According to optB88-vdW//rev-vdW-DF2, the reaction Al(CH3)3Cl* + TiCl3* → Al(CH3)2Cl* + Ti(CH3)Cl3* on Al-terminated Al3Ti(110) (remark: the same calculation in rev-vdW-DF2 missed its lab check; the path's real top is probably higher; only an estimate, as no saddle converged; the top lies below the separated reactants or products) has an activation barrier from the separately adsorbed reactants of -0.04 eV.